Calculated properties

At the DFT (r2SCAN) level, migration of the iodine interstitial in Ti$_2$N (No. 136) (at the highest saddle for diffusion in three dimensions, I next to 7 Ti and 3 N, host Ti/N displaced off the lattice sites) shows an energy quantum of the softest of the three localised iodine vibrations with the host held fixed of 18 meV, an energy quantum of the second-highest of the three localised iodine vibrations with the host held fixed of 25 meV and a highest vibrational mode energy ħω of I (host atoms fixed) of 32 meV.